{"formula": "orthorhombic Sc-Rh-Ga compound Sc2RhGa3", "sg": "Fmmm", "xc": "r2SCAN meta-GGA", "states at the Fermi level [per eV per atom]": 0.45}
{"formula": "monoclinic C7H4CdN4O3", "sg": "P2_1/c", "xc": "r²SCAN+SOC", "valence spin splitting [meV]": 0.00, "valence spin splitting coefficient α [eV Å]": 0.00, "conduction spin splitting [meV]": 0.00, "conduction spin splitting coefficient α [eV Å]": 0.00}